Computed values

V_Ge near the SiO2/Si0.5Ge0.5(001) interface with Si0.5Ge0.5 coherently strained to Si, 3.3 Å into the Si0.5Ge0.5 from interface 2, at a site bonded to 2 Ge + 2 Si
functional: DFT-HSE06
remark: one site in one model; this method missed its lab check
isotropic Si-29 hyperfine coupling of the atom with the most spin (charge state +1): -191.5 MHz

interstitial hydrogen near the Si2N2O/Si(001) heterointerface, 0.5 Å into the Si from interface 1, bonded to 1 Si at charge +1, bonded to 1 Si at charge -1
functional: DFT-HSE06
remark: one site in one model; this method missed its lab check
isotropic Si-29 hyperfine coupling of the atom with the most spin (charge state 0): -305.8 MHz

an O vacancy with added 2 H near the interface of Si4O5N2 on Si(001), 4.7 Å into the amorphous Si4O5N2 from interface 1
functional: DFT-HSE06
remark: one site in one model; the passivant doesn't stay bonded at the defect; this method missed its lab check
isotropic Si-29 hyperfine coupling of the atom with the most spin (charge state +1): -1123.2 MHz

a Si vacancy with added 3 H near the interface of SiO2 on Si(001) (model 2), 2.7 Å into the Si from interface 1
functional: DFT-HSE06
remark: one site in one model; this method missed its lab check
isotropic Si-29 hyperfine coupling of the atom with the most spin (charge state 0): -314.9 MHz

O vacancy with added 2 F near the interface of HfO2/SiO2 on Si(001) (model 2), 0.0 Å into the Si from interface 1, the upper (001) face of Si against SiO2
functional: DFT-HSE06
remark: one site in one model; this method missed its lab check
isotropic Si-29 hyperfine coupling of the atom with the most spin (charge state +1): -179.0 MHz

Si dangling bond (backed by three Si) with N in place of the Si near the interface of SiO2 on Si0.75Ge0.25(001) strained to Si, 0.8 Å into the Si0.75Ge0.25 from interface 2
functional: DFT-HSE06
remark: one site in one model; this method missed its lab check
isotropic Si-29 hyperfine coupling of the atom with the most spin (charge state -1): -272.5 MHz

interstitial H near the interface of Si3N4 on GaN(1-100), 1.3 Å into the amorphous Si3N4 from interface 2, bonded to 1 N at charge +1, bonded to 1 Si at charge -1
functional: DFT-HSE06
remark: one site in one model; the H stays a proton, with its electrons on the stack's own atoms; this method missed its lab check
isotropic Si-29 hyperfine coupling of the atom with the most spin (charge state 0): -455.9 MHz

O vacancy with added 2 H near the interface of SiO2 on the polar faces of 4H-SiC (model 3), 0.8 Å into the amorphous SiO2 from interface 1, the Si face, (0001), of 4H-SiC against SiO2
functional: DFT-HSE06
remark: one site in one model; this method missed its lab check
isotropic Si-29 hyperfine coupling of the atom with the most spin (charge state -1): -561.6 MHz